Within r2SCAN+rVV10, the reaction [C6H7N]* + HfCl4 → [C6H7N]·HfCl4* at a full inhibitor layer of aniline (bound by aniline → C6H6N* + H*; 1.7 per nm²) on bare a-HfO$_2$ (1.19 nm² cell) (remark: not checked against measurements; one patch of a glass that a learned potential made) is found to have an E(adsorbed products) − E(separated reactants) of -1.72 eV and a ΔE$_{rxn}$ (separated reactants → separated products) of 1.20 eV.
Within transition-state theory on optB88-vdW//r2SCAN+rVV10, the reaction Ru(EtCp)2 → C14H17Ru* + H* (by C-H scission; Ru(EtCp)2 = bis(ethylcyclopentadienyl)ruthenium) on clean Ta(110) (1.23 nm² cell, gas at 10 Pa) (remark: r2SCAN+rVV10 missed its lab check on sticking probabilities; the adsorbed molecule has a nearly broken bond; with estimated vibrations) is found to have an Arrhenius activation energy of the reaction from the adsorbed state at 250 °C of 0.91 eV and a decadic logarithm of the rate coefficient in s⁻¹ for reaction out of the adsorbed state at 250 °C of 5.3.
Within transition-state theory on r2SCAN+rVV10, the reaction [C6H5N]H* + MoO2(acac)2 → [C6H5N]MoO(OH)(acac)2* (MoO2(acac)2 = bis(acetylacetonato)dioxomolybdenum) at a full inhibitor layer of aniline (bound by aniline → C6H6N* + ½ H2; 4.5 per nm²) on clean TiN(100) (1.78 nm² cell, gas at 10 Pa) (remark: not checked against measurements; from a constrained structure, not a true saddle; its electronic state is in doubt; the final products' energy is unknown; with estimated vibrations) is found to have a log10(r$_{net}$ / s⁻¹) per site at 150 °C, competing reactions neglected of -52.5, a log10(r$_{net}$ / s⁻¹) per site at 250 °C, competing reactions neglected of -43.6 and a log10(r$_{net}$ / s⁻¹) per site at 350 °C, competing reactions neglected of -37.5.
The reaction F* + HfCl4 → Cl* + HfFCl3 at a full inhibitor layer of aniline (bound by aniline → aniline*; 0.9 per nm²) on amorphous Al2O3 with 7.2 F per nm² (1.11 nm² cell) was studied in HSE06-D3(BJ)//r2SCAN+rVV10 (remark: not checked against measurements; one patch of a glass that a learned potential made; the slab has a lower form), where its transition-state level, with the zero of energy at the separated reactants equals -1.24 eV, its ΔE‡ (from the adsorbed state) equals 0.23 eV, its ΔE$_{TS}$, inhibited minus uninhibited surface, each at its best site equals -0.42 eV and its ΔE$_{rxn}$ (separated reactants → separated products) equals -0.04 eV.
The reaction O-H* + MoOCl4 → O-MoCl4(OH)* on hydroxylated rutile SnO$_2$(110) surface, terminal OH density 4.7 nm⁻² and bridging OH density 4.7 nm⁻² (1.29 nm² cell) was studied in rev-vdW-DF2//r2SCAN+rVV10 (remark: not checked against measurements; other bonds change too; sensitive to the slab's thickness), where its E(adsorbed products) − E(separated reactants) equals -0.22 eV.
HfCl4 adsorbed on a full inhibitor layer of (dimethylamino)trimethylsilane (bound by SiMe3(NMe2) + H* → SiC3H9* + C2H7N; 2.5 per nm²), less one molecule per cell, on hydroxylated α-cristobalite SiO$_2$(101) (4.9 single silanols/nm²) (1.63 nm² cell) was studied in ωB97M-V//r2SCAN+rVV10 (remark: not checked against measurements), where its E$_{ads}$ of the molecule (negative = bound) equals -1.22 eV.
HfCl4 adsorbed on a full inhibitor layer of p-toluidine (bound by toluidine → C7H8N* + ½ H2; 4.0 per nm²) on clean Cu(111) (1.48 nm² cell, gas at 10 Pa) was studied in transition-state theory on r2SCAN+rVV10 (remark: not checked against measurements; with estimated vibrations), where its log10 of the fractional coverage of physisorbed or chemisorbed intact molecules in equilibrium with the gas at 250 °C, not counting reactions equals -10.1.
The reaction AlH3(NMe3) → AlH2(NMe3)* + H* (AlH3(NMe3) = trihydrido(trimethylamine)aluminium) at a full inhibitor layer of (dimethylamino)trimethylsilane (bound by SiMe3(NMe2) → SiC5H14N* + ½ H2; 1.9 per nm²), less one molecule per cell, on bare Ru(0001) (1.57 nm² cell, gas at 10 Pa) was studied in transition-state theory on r2SCAN+rVV10 (remark: not checked against measurements; an unconfirmed saddle; with estimated vibrations), where its log10 of the reaction probability per surface collision at 250 °C equals 0.0.
Within transition-state theory on optB88-vdW//r2SCAN+rVV10, the reaction Hf(NEtMe)4 → C12H31HfN4* + H* (by C-H scission, on the surface's metal atoms; Hf(NEtMe)4 = tetrakis(ethylmethylamido)hafnium) on bare cubic TaN(100), distorted (1.54 nm² cell, gas at 10 Pa) (remark: r2SCAN+rVV10 missed its lab check on sticking probabilities; a structure isn't fully relaxed; its electronic state is in doubt; the ideal slab's distortion is peculiar to this cell; with estimated vibrations) is found to have an Arrhenius activation energy of the reaction from the adsorbed state at 250 °C of 1.01 eV, a decadic logarithm of the rate coefficient in s⁻¹ for reaction out of the adsorbed state at 250 °C of 3.3, a log10 k$_r$ (reverse reaction, k$_r$ in s⁻¹) at 250 °C of -5.4 and a log10 of the reaction probability per surface collision at 250 °C of 0.0.
The reaction [C4H9S]* + Ta(NMe2)5 → NMe2* + [C4H9S]Ta(NMe2)4 (Ta(NMe2)5 = pentakis(dimethylamido)tantalum) at a full inhibitor layer of butanethiol (bound by BuSH → C4H9S* + ½ H2; 6.1 per nm²), less one molecule per cell, on clean W(110) (1.48 nm² cell) was studied in rev-vdW-DF2//r2SCAN+rVV10 (remark: not checked against measurements; an inhibitor lifts off the surface, over an unknown barrier; from a constrained structure, not a true saddle; the reference layer relaxed to a lower form), where its transition-state level, with the zero of energy at the separated reactants equals 8.17 eV and its ΔE‡ (from the adsorbed state) equals 8.75 eV.
MoOCl4 adsorbed on Si(100)-(2×1), with one Cl on each dimer atom (1.18 nm² cell, gas at 10 Pa) was studied in transition-state theory on r2SCAN+rVV10 (remark: not checked against measurements), where its log10 of the fractional coverage of physisorbed or chemisorbed intact molecules in equilibrium with the gas at 250 °C, not counting reactions equals -9.1.
Within transition-state theory on optB88-vdW//r2SCAN+rVV10, the reaction O-H* + MoCl5 → O-MoCl4* + HCl at a full inhibitor layer of trimethoxy(propyl)silane (bound by Si(nPr)(OMe)3 + H* → SiC5H13O2* + CH4O; 2.0 per nm²), less one molecule per cell, on amorphous WO3 with 4.1 OH per nm² (a model of tungsten's native oxide) (1.46 nm² cell, gas at 10 Pa) (remark: not checked against measurements; from a constrained structure, not a true saddle; one patch of a glass that a learned potential made; with estimated vibrations) is found to have an Arrhenius activation energy of the reaction from the adsorbed state at 400 °C of 0.93 eV, a decadic logarithm of the rate coefficient in s⁻¹ for reaction out of the adsorbed state at 400 °C of 6.3 and a log10 of the reaction probability per surface collision at 400 °C of -3.5.
H2 adsorbed on amorphous Si3N4 with 4.3 NH2 and 4.3 NH per nm², carrying the product of Mo(MeCp)(CO)2(NO) → Mo(MeCp)(CO)(NO)* + CO (1.16 nm² cell) was studied in HSE06-D3(BJ)//r2SCAN+rVV10 (remark: not checked against measurements; one patch of a glass that a learned potential made; the reference surface relaxed to a lower form; the slab has a lower form), where its E$_{ads}$ of the molecule (negative = bound) equals -0.11 eV.
Within r2SCAN+rVV10, MoO2Cl2 adsorbed on a full inhibitor layer of 1,3-diisopropylimidazol-2-ylidene (bound by IiPr → C9H15N2* + ½ H2; 2.0 per nm²) on clean Mo(110) (1.54 nm² cell) (remark: not checked against measurements; the adsorbed precursor is ionized, so this holds only at about one per cell; the reference layer relaxed to a lower form) is found to have an E$_{ads}$ of the molecule (negative = bound) of -1.46 eV.
Within transition-state theory on HSE06-D3(BJ)//r2SCAN+rVV10, tricarbonyl(trimethylenemethane)ruthenium adsorbed on a full inhibitor layer of bis(dimethylamino)dimethylsilane (bound by SiMe2(NMe2)2 + H* → SiC4H12N* + C2H7N; 2.0 per nm²) on amorphous MoO3 with 4.1 OH per nm² (a model of molybdenum's native oxide) (1.46 nm² cell, gas at 10 Pa) (remark: not checked against measurements; one patch of a glass that a learned potential made; with estimated vibrations) is found to have a log10 of the fractional coverage of physisorbed or chemisorbed intact molecules in equilibrium with the gas at 250 °C, not counting reactions of -9.3.